Computed values

| Compound | Case | Theory | Remark | Thermochemical threshold energy at 0 K [eV] |
|---|---|---|---|---|
| dissociative electron ionisation of an isolated AlCl2(NCO) molecule giving neutral AlCl(NCO), Cl⁺ and 2 outgoing electrons | - | r2SCAN-D4//ωB97X-D3(BJ) | not checked against measurements | 17.96 |
| electron-impact cracking of Pt(CO)2(NH3) gas to Pt(CO)2⁺ + NH3 + 2e⁻ | - | PBE0-D3(BJ)//ωB97X-D3(BJ) | not checked against measurements | 9.52 |
| the gas-phase dissociative electron attachment e⁻ + CoHCl → CoH + Cl⁻ | - | B2GP-PLYP-D3(BJ)//ωB97X-D3(BJ) | not checked against measurements; spin-contaminated; an electronic state is unsure | 0.95 |
| the gas-phase dissociative electron attachment e⁻ + Hf(NMe2)2(OiPr) → Hf(NMe2)2 + OiPr⁻ | - | r2SCAN-D4//ωB97X-D3(BJ) | not checked against measurements | 3.57 |
| gas-phase dissociative electron attachment e⁻ + RhMeCl2 → RhCl2 + CH3⁻ | - | r2SCAN-D4//ωB97X-D3(BJ) | not checked against measurements; a ground state's spin is unsure | 2.25 |
| gas-phase dissociative ionization e⁻ + CHCl=CHCl → CHCl⁺ + CHCl + 2 e⁻ | parent molecule: (Z)-1,2-dichloroethylene | PBE0-D3(BJ)//ωB97X-D3(BJ) | a ground state's spin is unsure | 15.85 |
| SiH2F⁺ formation from gas-phase SiH3F (e⁻ + SiH3F → SiH2F⁺ + H + 2e⁻) | - | PBE0-D3(BJ)//ωB97X-D3(BJ) | not checked against measurements | 11.98 |
| gas-phase ion-pair formation e⁻ + Ti(OMe)3 → Ti(OMe)2⁺ + OCH3⁻ + e⁻ | - | ωB97M-V//ωB97X-D3(BJ) | not checked against measurements | 9.43 |